Task: estimate the DFT-PBEsol result for AuHf$_4$GeC$_2$ [P$\bar{6}$m2].
Answer: formation enthalpy -0.83 eV atom⁻¹

Task: estimate the DFT (r2SCAN) result for Ga$_4$Li$_3$RbH$_4$ [Pm] (remark: doubtful).
Answer: average nearest-neighbor distance 1.894 Å

Q: What does DFT-PBEsol give for Al$_2$GaInCu$_4$S$_8$ [Amm2]?
A: The 50th-percentile optical transition energy is 5.157 eV.

As measured, SnS (Pnma) has an electron mass of 0.45 m_e (density-of-states, approximate).
Q: What does rev-vdW-DF2 give for SnS [P2$_1$/m]?
A: The m$_e$* is 0.21 m₀.

Task: estimate the PET-OMat-S (machine-learned potential) result for Fe5GaAl2 [P42/mmc].
Answer: volume 11.8 Å³/atom

When HfO2 (phase not stated) is measured, the band gap is 5.68 eV (approximate value).
Task: estimate the DFT (r2SCAN) result for cubic HfO$_2$ [Fm$\bar{3}$m].
Answer: theoretical VBM–CBM gap 4.36 eV

Q: What does DFT (r2SCAN) give for SnLi$_2$Te$_3$ [Imm2] (remark: doubtful)?
A: The hole effective mass (harmonic mean over directions) is 0.942 m₀.

Task: estimate the HSE12 result for Cu$_4$Si [I4/m] (+1% uniaxial strain along [110]).
Answer: theoretical VBM–CBM gap 0.00 eV

Q: What does TASK give for ZnSiPSb [Cc] (on the lattice of ZnSiPAs)?
A: The theoretical smallest valence-to-conduction band gap at the same k-point is 1.083 eV.

Q: What does SevenNet-0 (machine-learned potential) give for SnAl$_2$Se [I$\bar{4}$2d]?
A: The second-order elastic constant C$_{44}$ is 15.02 GPa, the Poisson's ratio (Voigt–Reuss–Hill average) is 0.372, the longitudinal wave velocity of the polycrystalline aggregate is 3.950 km/s, the S-wave velocity of the polycrystalline material is 1.784 km/s and the Debye temperature Θ$_D$ from the average sound velocity is 201.6 K.

Q: What does PET-OMat-S (machine-learned potential) give for Ru$_8$Cr [I4/mmm]?
A: The formation enthalpy is 0.13 eV atom⁻¹.

In the lab, unstrained Nb2O5 (phase not stated) shows a band gap of 3.49 eV.
Task: estimate the hybrid DFT (HSE06) result for Nb$_2$O$_5$ [C2/m] (+1.5% shear strain between [001] and [010]).
Answer: theoretical VBM–CBM gap 4.13 eV